Computed values

formula  case  method  remark  thermochemical reaction threshold ΔE(0 K) [eV]
the gas-phase dissociative ionization e⁻ + FeH2(CO)4 → FeH2(CO)3 + CO⁺ + 2 e⁻  -  PBE0-D3(BJ)//ωB97X-D3(BJ)  not checked against measurements  15.98
gas-phase dissociative electron attachment e⁻ + Sn(vinyl)3 → Sn(vinyl)2 + C2H3⁻  -  r²SCAN-D4//ωB97X-D3(BJ)  not checked against measurements  1.33
gas-phase dissociative electron attachment e⁻ + SiH3(nPr) → SiH3⁻ + nPr  -  PBE0-D3(BJ)//ωB97X-D3(BJ)  not checked against measurements  2.13
ionizing electron–AgCl(PH3) collision producing AgCl + PH3⁺ + 2e in the gas phase  -  PBE0-D3(BJ)//ωB97X-D3(BJ)  not checked against measurements  11.09
gas-phase ion-pair formation e⁻ + EtOH → CH2CH2OH⁺ (rearranged) + H⁻ + e⁻  parent molecule: ethanol  r²SCAN-D4//ωB97X-D3(BJ)  not checked against measurements  9.88
Cu(OH) + Cl⁺ + 2e⁻ channel in the electron ionization of gas-phase CuCl(OH)  -  B2GP-PLYP-D3(BJ)//ωB97X-D3(BJ)  not checked against measurements; the double hybrid and the other functionals disagree  15.24
the gas-phase dissociative ionization e⁻ + SiEt3Cl → SiEt3⁺ + Cl + 2 e⁻  -  PBE0-D3(BJ)//ωB97X-D3(BJ)  not checked against measurements  10.98
gas-phase ion-pair formation e⁻ + c-C4HF7 → C4HF6⁺ (SMILES F[C]1C(F)C(F)(F)C1(F)F) + F⁻ + e⁻  parent molecule: heptafluorocyclobutane  B2GP-PLYP-D3(BJ)//ωB97X-D3(BJ)  not checked against measurements  11.03
free-electron attachment to vapor-phase ZnCl2(AsH3) releasing one chlorine atom and leaving ZnCl(AsH3)⁻ as a loosely bound adduct of its fragments  -  CCSD(T)//ωB97X-D3(BJ)  not checked against measurements  2.41
gas-phase dissociative electron attachment e⁻ + TaF5(PMe3) → TaF4(PMe3)⁻ (as loosely held pieces) + F  -  ωB97M-V//ωB97X-D3(BJ)  not checked against measurements  4.96
reaction ReI4(g) + e⁻ → ReI3⁺(g) + I⁻(g) + e⁻  -  B2GP-PLYP-D3(BJ)//ωB97X-D3(BJ)  not checked against measurements  7.02
gas-phase ion-pair formation e⁻ + MoCl3(PMe3) → MoCl3⁻ + PMe3⁺ + e⁻  -  r²SCAN-D4//ωB97X-D3(BJ)  not checked against measurements; a ground state's spin is unsure  6.72
electron-attachment-induced NH2 loss from gas-phase TiCl2(NH2)2 giving TiCl2(NH2)⁻  -  ωB97M-V//ωB97X-D3(BJ)  not checked against measurements; unsure, as CCSD(T) disagrees  1.95
the gas-phase ion-pair formation e⁻ + SiMe3(NH2) → SiMe3⁺ + NH2⁻ + e⁻  -  B2GP-PLYP-D3(BJ)//ωB97X-D3(BJ)  not checked against measurements  10.10
the gas-phase ion-pair formation e⁻ + TiFCl2 → TiFCl⁺ + Cl⁻ + e⁻  -  PBE0-D3(BJ)//ωB97X-D3(BJ)  not checked against measurements; an electronic state is unsure  9.08
gas-phase dissociative electron attachment e⁻ + Ge(allyl)Me3 → Ge(allyl)Me2⁻ + CH3  -  r²SCAN-D4//ωB97X-D3(BJ)  not checked against measurements  1.73
Mn(CO)⁺ + Br + 2e⁻ channel in electron ionization of gaseous MnBr(CO)  -  ωB97M-V//ωB97X-D3(BJ)  not checked against measurements  10.39
the gas-phase dissociative electron attachment e⁻ + TaF4Cl → TaF3Cl⁻ + F  -  CCSD(T)//ωB97X-D3(BJ)  not checked against measurements  3.82
gas-phase dissociative electron attachment e⁻ + Zr(CH2Ph)Cl3 → ZrCl3 + CH2Ph⁻  -  ωB97M-V//ωB97X-D3(BJ)  not checked against measurements  1.84
gas-phase ion-pair formation e⁻ + WOCl4(SMe2) → WOCl4⁻ + Me2S⁺ + e⁻  -  r²SCAN-D4//ωB97X-D3(BJ)  not checked against measurements  5.70
gas-phase DEA reaction AlCl(OH)2 + e⁻ → Al(OH)2⁻ + Cl  -  ωB97M-V//ωB97X-D3(BJ)  not checked against measurements  3.68
TaCl⁺ + Br + 2e⁻ channel in electron ionization of gaseous TaClBr  -  ωB97M-V//ωB97X-D3(BJ)  not checked against measurements; a ground state's spin is unsure  11.77
free-electron attachment to vapor-phase GeCl2(NH3) releasing one chlorine atom and leaving GeCl(NH3)⁻ as a loosely bound adduct of its fragments  -  CCSD(T)//ωB97X-D3(BJ)  not checked against measurements  3.32
gas-phase DEA reaction AlH(SH) + e⁻ → Al(SH)⁻ + H  -  B2GP-PLYP-D3(BJ)//ωB97X-D3(BJ)  not checked against measurements  1.49
gas-phase dissociative ionization e⁻ + BH2(OEt) → BH(OEt)⁺ + H + 2 e⁻  -  ωB97M-V//ωB97X-D3(BJ)  not checked against measurements  10.49
gas-phase DEA reaction TeHCl + e⁻ → TeH⁻ + Cl  -  r²SCAN-D4//ωB97X-D3(BJ)  not checked against measurements  0.50
the gas-phase dissociative ionization e⁻ + ZrOI2 → ZrI2 + O⁺ + 2 e⁻  -  B2GP-PLYP-D3(BJ)//ωB97X-D3(BJ)  not checked against measurements  21.40
electron-induced ionization and fragmentation of an isolated Sc(SiH3)3 molecule into a rearranged Sc(SiH3)2⁺ ion and a neutral SiH3 fragment (2 outgoing electrons)  -  r²SCAN-D4//ωB97X-D3(BJ)  not checked against measurements  7.95
the gas-phase dissociative electron attachment e⁻ + IrCp(chd) → Ir(chd)⁻ + Cp  chd: 1,3-cyclohexadiene  PBE0-D3(BJ)//ωB97X-D3(BJ)  not checked against measurements  4.77
the gas-phase ion-pair formation e⁻ + Y(OMe)2 → Y(OMe)⁺ + OCH3⁻ + e⁻  -  ωB97M-V//ωB97X-D3(BJ)  not checked against measurements  8.85
Ni(NH2) + Cl⁺ + 2e⁻ channel in the electron ionization of gas-phase NiCl(NH2)  -  r²SCAN-D4//ωB97X-D3(BJ)  not checked against measurements  17.46
gas-phase dissociative ionization e⁻ + Ru(acac)2(CO) → Ru(acac)2⁺ + CO + 2 e⁻  acac: acetylacetonato  r²SCAN-D4//ωB97X-D3(BJ)  not checked against measurements; an electronic state is unsure  8.17